DFT results

Formula  Space group  Method  Remark  Result  experiment
MoFe₂N₃  P6₃/mmc  r2SCAN  -  cell volume per atom 9.6 Å³/atom  -
InCs₂AsTe  Pmna  r2SCAN+rVV10  -  G 6 GPa; Young modulus 16 GPa  -
Al₇Au₂₃La₁₆SiI  P1  r2SCAN  -  theoretical density 10.06 g/cc; energy above the lowest-energy combination of other phases 49 meV per atom; E_coh 4.45 eV atom⁻¹; D(EF) 0.61 per eV per atom  -
BiNaO₃  P1̄  r2SCAN+rVV10  -  G 28 GPa; Young modulus 74 GPa  -
NaPt8  P-3m1  PBEsol  -  net magnetic moment μ 0.00 μB/atom  -
η-Mn3N2  I4/mmm  r2SCAN  -  bulk modulus B0 138 GPa  -
CrGaSiO₅  Pnma  r2SCAN  without LO-TO splitting  highest Γ-point phonon frequency 1130 cm^-1  -
3R-NbSe2  R3m  r2SCAN+rVV10  -  theoretical band gap Eg 0.00 eV  NbSe2 (P63/mmc): band gap 0 eV (a metal, no gap)
Pb₁₀Cu₃Nb  I4/m  r2SCAN  -  net magnetic moment μ 0.00 μB/atom  -
NaAg2CuHf2O6  C2/m  r2SCAN  -  E_f -2.23 eV atom⁻¹  -
In₁₉Bi₁₂AgO₄₈  P1  r2SCANh  -  E_f -1.45 eV atom⁻¹  -
In4SbAs3  Cmcm  HSE06  -  theoretical min. direct gap 0.43 eV; theoretical energy gap including spin-orbit interaction 0.31 eV  -